Calculated properties

orthorhombic Mn2ScGeC (#63) | r2SCAN | magnetic moment 0.0 μ_B/atom
cubic intermetallic Ca3Ni4Sn4 (#217) | r2SCAN | magnetic moment 0.1 μ_B/atom
orthorhombic intermetallic Fe5Pd (#65) | r2SCAN | magnetic moment 2.4 μ_B/atom
trigonal Mn2GeI6 (#162) | r²SCAN+U+rVV10 | magnetic moment 0.0 μ_B/atom